Calculated properties

When a GaAgSi₂P₄(102) slab [I4̄] is calculated with r2SCAN (remark: may be polar), the surface energy σ is 0.84 J/m2.